First-principles data

- monoclinic HfSi₈Zr₃ (space group Cm, no. 8), Imm2 ordered phase: HSE12 (remark: doubtful: it includes the strain energy of another functional's geometry) energy relative to the ordered Cm structure 0.021 meV atom⁻¹